crystal; case; theory; remark; result
clean InP(110); I atom (bonded to In of the surface) of reacted SiH2I2 (split into H2ISi (on In and P) and I (on In)), adsorbate coverage of 0.68 per nm²; PBEsol ΔSCF on r2SCAN+rVV10 geometries; "its lab check passed, but had no case like this; other products may be lower"; binding energy E_b of the iodine 3d5/2 level with respect to the vacuum level of the surface without adsorbates (calibrated to one measured line) 623.84 eV
bare NiSi(010), in the setting Pnma, whose b is the shortest axis; I atom (bonded to 2 Ni of the surface) of reacted TiI4 (split into I2Ti (on Ni and Si), I (on Si) and I (on Ni)), coverage 0.89 per nm²; PBEsol ΔSCF on r2SCAN+rVV10 geometries; "its lab check passed, but had no case like this; the thin slab distorts; the surface is metastable, as it has a lower form; other products may be lower"; I 3d5/2 binding energy (referenced to the Fermi level, calibrated to one measured line) 619.03 eV
bare (0001) face of beta-Si3N4; I atom (bonded to Si of the surface) of reacted SiH2I2 (split into H2ISi (on N and Si) and I (on Si)), adsorbate coverage of 0.67 per nm²; HSE06 ΔSCF on r2SCAN+rVV10 geometries; "its lab check passed, but had no case like this; the surface is metastable, as it has a lower form; other products may be lower"; binding energy E_b of the iodine 3d5/2 level with respect to the vacuum level of the surface without adsorbates (calibrated to one measured line) 625.43 eV
pristine (001) facet of C54-type TiSi2; "I atom (bonded to Ti, and to Ti of the surface; one of 4 alike) of intact adsorbed TiI4, adsorbate coverage of 0.64 per nm²"; PBEsol ΔSCF on r2SCAN+rVV10 geometries; "its lab check passed, but had no case like this; the thin slab distorts; the surface is metastable, as it has a lower form; partly dissociated, with a bond stretched by over 18%"; I 3d5/2 binding energy (referenced to the Fermi level, calibrated to one measured line) 619.65 eV